First-principles data

formula	system	functional	remark	result
Mo at the Σ3 [1-10] symmetric tilt grain boundary with (111) boundary plane in bcc W	substitutional at W site, 1.44 solute atoms/nm²	PBEsol with spin–orbit coupling + Landauer transport	the same calculation in r2SCAN missed its lab check on pure metals' clean boundaries; may not be converged	specific resistance added to the clean boundary's 0.020 fΩ m²; specific resistance 1.46 fΩ m²; mean electron reflection probability 53.6 %; Landauer conductance per area 0.3671 ×10¹⁵ S/m²
P in fcc Cu (at the Σ7 (321)[-111] STGB)	substitutional at Cu site, 1.05 solute atoms/nm²	PBEsol + Landauer transport	the same calculation in r2SCAN missed its lab check on pure metals' clean boundaries; may not be converged	specific resistance added to the clean boundary's 0.077 fΩ m²; specific resistance 0.233 fΩ m²; mean electron reflection probability 21.0 %; Landauer conductance per area 0.9045 ×10¹⁵ S/m²
Sc impurity at the bcc Mo Σ9 (221)[1-10] symmetric tilt GB	substitutional at Mo site, 3.36 solute atoms/nm²	PBEsol + Landauer transport	the same calculation in r2SCAN missed its lab check on pure metals' clean boundaries; may not be converged	specific resistance added to the clean boundary's 0.136 fΩ m²; specific resistance 0.982 fΩ m²; mean electron reflection probability 54.9 %; Landauer conductance per area 0.5588 ×10¹⁵ S/m²
C interstitial at the asymmetric Σ27 (1 -4 1)/(-11 -4 5) grain boundary in fcc Ir (35.4° misorientation)	site no. 18 of 148 in order of increasing energy from a machine-learning potential, 1.06 solutes per nm²	PBEsol + Landauer transport	the same calculation in r2SCAN missed its lab check on pure metals' clean boundaries	specific resistance added to the clean boundary's 0.012 fΩ m²; specific resistance 0.622 fΩ m²; mean electron reflection probability (incident from the (1 -4 1) grain) 56.4 %; mean electron reflection probability (incident from the (-11 -4 5) grain) 55.7 %; Landauer conductance per area 0.9010 ×10¹⁵ S/m²
Ni at the (10-13)[1-210] symmetric tilt grain boundary in hcp Ru	substituting for Ru, 2.25 solute atoms per nm²	PBEsol + Landauer transport	the same calculation in r2SCAN missed its lab check on pure metals' clean boundaries; may not be converged	specific resistance added to the clean boundary's 0.046 fΩ m²; specific resistance 0.366 fΩ m²; mean electron reflection probability 39.0 %; Landauer conductance per area 1.066 ×10¹⁵ S/m²
W substituting for Sc at the Σ11 (113)[1-10] symmetric tilt grain boundary in L12 Al3Sc	0.9 solute atoms per nm²	LAK + Landauer transport	the same calculation in r2SCAN missed its lab check on pure metals' clean boundaries; may not be converged	specific resistance added to the clean boundary's 0.010 fΩ m²; specific resistance 1.79 fΩ m²; mean electron reflection probability 50.5 %; Landauer conductance per area 0.2826 ×10¹⁵ S/m²
Sn substituting for Ru at the Σ3 (111)[1-10] symmetric tilt grain boundary in CsCl-type RuAl	6.49 solutes per nm² of boundary	PBEsol + Landauer transport	the same calculation in r2SCAN missed its lab check on pure metals' clean boundaries; the solute hardly binds there; the solute's site lies off the boundary plane; the solute changed the boundary's structure; may not be converged	specific resistance added to the clean boundary's 0.69 fΩ m²; specific resistance 2.19 fΩ m²; mean electron reflection probability 75.2 %; Landauer conductance per area 0.3432 ×10¹⁵ S/m²
fcc Rh Σ3(112)[1-10] symmetric tilt GB with Sn solute	substitutional at Rh site, 5.65 solute atoms/nm²	PBEsol + Landauer transport	the same calculation in r2SCAN missed its lab check on pure metals' clean boundaries; may not be converged	specific resistance added to the clean boundary's 0.296 fΩ m²; specific resistance 0.681 fΩ m²; mean electron reflection probability 61.0 %; Landauer conductance per area 0.8959 ×10¹⁵ S/m²
fcc Al Σ5 (310)[001] symmetric tilt grain boundary with Zn segregant	substitutional at Al site, 3.96 solute atoms/nm²	r²SCAN + Landauer transport	this method missed its lab check on pure metals' clean boundaries; may not be converged	specific resistance added to the clean boundary's 0.033 fΩ m²; specific resistance 0.379 fΩ m²; mean electron reflection probability 35.3 %; Landauer conductance per area 0.9313 ×10¹⁵ S/m²
P replacing Ni at a (111) twin boundary in NiSi (MnP-type)	2.63 solutes per nm² of boundary	PBEsol + Landauer transport	the same calculation in r2SCAN missed its lab check on pure metals' clean boundaries; may not be converged	specific resistance added to the clean boundary's 0.12 fΩ m²; specific resistance 1.59 fΩ m²; mean electron reflection probability 49.7 %; Landauer conductance per area 0.3124 ×10¹⁵ S/m²
Mo substituted for Ti at the (113) twin boundary in TiSi2 (C54 structure)	solute density 2.79 per nm², axis labels chosen so that a < b < c	r²SCAN + Landauer transport	this method missed its lab check on pure metals' clean boundaries; the solute hardly binds there; the solute's site lies off the boundary plane; may not be converged	specific resistance added to the clean boundary's 0.38 fΩ m²; specific resistance 2.06 fΩ m²; mean electron reflection probability 55.2 %; Landauer conductance per area 0.2687 ×10¹⁵ S/m²